DFT results

Ga6AlAsSb6 (#160), under 4 GPa | OFR2 | DOS within ~0.4 eV of EF: 0.046 states/eV per atom
InGa6Sb5As2 (#160) | AM05 | DOS within ~0.4 eV of EF: 0.049 states/eV per atom
VAu6Li (#123), with the lattice vectors of VAu6Cu | GGA-PBEsol | DOS within ~0.4 eV of EF: 0.742 states/eV per atom | largest single-site spin moment (m_max): 2.300 μB
tantalum digermanide (TaGe2) (#62), uniaxially strained by +1.5% along [100] | HISS | DOS within ~0.4 eV of EF: 0.338 states/eV per atom
MnFe3 (#51) | GGA-PBEsol | DOS within ~0.4 eV of EF: 1.147 states/eV per atom | spin polarisation near the Fermi level: 39.72 % | largest single-site spin moment (m_max): 2.212 μB | energy relative to the ordered Fm-3m structure: -11.38 meV per atom
MgY2Zn2Cd2 (#2), 43% unlike-species pairs, P-1 ordering | HSE | DOS within ~0.4 eV of EF: 0.480 states/eV per atom
TiMo2TaS8 (#187), uniaxially strained by -0.8% along [1-100] | HSE06+D3(BJ) | DOS within ~0.4 eV of EF: 0.192 states/eV per atom
La4Y2Ge3Se3 (#8) | r2SCAN+D3(BJ)+SOC | DOS within ~0.4 eV of EF: 0.308 states/eV per atom
Mo4GaTe4Se4 (#216) | r²SCAN | DOS within ~0.4 eV of EF: 0.513 states/eV per atom | spin polarisation near the Fermi level: -24.02 % | largest single-site spin moment (m_max): 0.215 μB
Y2AsSb (#164) | r²SCAN | DOS within ~0.4 eV of EF: 0.143 states/eV per atom | energy relative to the ordered P63/mmc structure: 36.28 meV per atom
TaCo (#51), with the lattice vectors of TaIr | v2-sregTM | DOS within ~0.4 eV of EF: 1.152 states/eV per atom
CoPd7Pt (#44), ferromagnetically ordered | MS-PBEl | DOS within ~0.4 eV of EF: 1.263 states/eV per atom | spin polarisation near the Fermi level: -44.45 % | largest single-site spin moment (m_max): 2.355 μB
Ni2Ge3Si (#39), under 4.5 GPa | GGA-PBEsol | DOS within ~0.4 eV of EF: 0.345 states/eV per atom
YLu5Ru4Ni2 (#139), under 4.5 GPa | GGA-PBEsol | DOS within ~0.4 eV of EF: 0.508 states/eV per atom
Ta7Cu6 (#166), (0001) plane strained biaxially by +1.5%, remaining dimensions unchanged | GGA-PBEsol | DOS within ~0.4 eV of EF: 0.789 states/eV per atom | energy relative to the unstrained structure: 9.158 meV per atom | average in-plane normal stress (+ tensile, − compressive): 6.619 GPa
Y2BiTe (Fd-3m) | GGA-PBEsol | DOS within ~0.4 eV of EF: 0.413 states/eV per atom
Cr2TaMoC4 (#25), 67% unlike-species pairs, Pmm2 ordering | r²SCAN | DOS within ~0.4 eV of EF: 0.425 states/eV per atom | ΔE relative to the Pmm2 ordered structure (44% unlike pairs): -30.70 meV per atom
Bi2SbS4 (Imma), -1% uniaxial strain along [100] | GGA-PBEsol | DOS within ~0.4 eV of EF: 0.322 states/eV per atom | energy relative to the unstrained structure: 0.073 meV per atom | uniaxial stress (tension positive): -0.084 GPa
In3B3N4P2 (#38), with the lattice vectors of In3B3N4As2 | r2SCAN+D3(BJ) | DOS within ~0.4 eV of EF: 0.192 states/eV per atom
La3Rh4Ge4 (#71), -1.5% equibiaxial strain in (001) | GGA-PBEsol | DOS within ~0.4 eV of EF: 0.549 states/eV per atom | energy relative to the unstrained structure: 4.794 meV per atom | average in-plane normal stress (+ tensile, − compressive): -2.612 GPa
Fe4Ni8In3Ga (#221) | AM05 | DOS within ~0.4 eV of EF: 1.078 states/eV per atom | spin polarisation near the Fermi level: -56.34 % | largest single-site spin moment (m_max): 2.894 μB
Ti5Al4 (#193) | HSEsol | DOS within ~0.4 eV of EF: 0.506 states/eV per atom
Hf6PtSn (#148) | GGA-PBEsol | DOS within ~0.4 eV of EF: 0.939 states/eV per atom
Zr4S2Se5Te (#156), (0001) plane strained biaxially by -1.5%, remaining dimensions unchanged | DFT-LDA | DOS within ~0.4 eV of EF: 0.214 states/eV per atom